Q: What does r2SCAN give for La$_{2}$SrZn$_{6}$ (P6/mmm, no. 191)?
A: The formation energy from the elements is -0.32 eV atom⁻¹.

Q: What does r2SCAN give for CaF$_{8}$Y$_{2}$ (Cm, no. 8)?
A: The formation energy from the elements is -4.37 eV atom⁻¹.

Q: What does r2SCAN+rVV10 give for Ba8IrO2 (C2/m)?
A: The formation energy from the elements is -1.08 eV atom⁻¹.

Task: estimate the r2SCAN result for Ca$_{4}$N$_{2}$Te (Cmcm, no. 63).
Answer: formation energy from the elements -1.16 eV atom⁻¹

Q: What does r2SCAN give for Ca$_{3}$Cu$_{2}$In$_{4}$ (C2/m, no. 12)?
A: The formation energy from the elements is -0.41 eV atom⁻¹.

Q: What does r2SCAN+rVV10 give for super-Cmcm InSb?
A: The formation energy from the elements is -0.07 eV atom⁻¹.
Experimentally, InSb (F-43m) has a formation enthalpy of -30.5 kJ/mol (298.15 K).

Task: estimate the r2SCAN result for Heusler Co2FeIn (Fm-3m).
Answer: formation energy from the elements 0.04 eV atom⁻¹

Task: estimate the r2SCAN+rVV10 result for C$_{12}$H$_{14}$ClN$_{5}$O$_{4}$ (P$\bar{1}$, no. 2).
Answer: formation energy from the elements -0.30 eV atom⁻¹

Task: estimate the r2SCAN+rVV10 result for AgBi$_{3}$La$_{5}$ (P6$_{3}$/mcm, no. 193).
Answer: formation energy from the elements -0.93 eV atom⁻¹

Task: estimate the r2SCAN result for GeSc$_{3}$Te$_{2}$ (Fddd, no. 70).
Answer: formation energy from the elements -1.26 eV atom⁻¹

Task: estimate the r2SCAN+rVV10 result for AuLuS$_{2}$ (P6$_{3}$/mmc, no. 194).
Answer: formation energy from the elements -1.43 eV atom⁻¹

Task: estimate the r2SCAN result for AlFeNb (Imma, no. 74).
Answer: formation energy from the elements -0.31 eV atom⁻¹

Task: estimate the r2SCAN+rVV10 result for CrLiRbTe$_{3}$ (P2$_{1}$/m, no. 11).
Answer: formation energy from the elements -0.78 eV atom⁻¹

Q: What does r2SCAN+U give for CrNpO$_{6}$Ra$_{2}$ (Fm$\bar{3}$m, no. 225)?
A: The formation energy from the elements is -3.01 eV atom⁻¹.

Q: What does r2SCAN+U give for Co$_{3}$F$_{5}$O (Pmn2$_{1}$, no. 31)?
A: The formation energy from the elements is -2.09 eV atom⁻¹.

Task: estimate the r2SCAN result for Gd (Cmme).
Answer: formation energy from the elements 0.10 eV atom⁻¹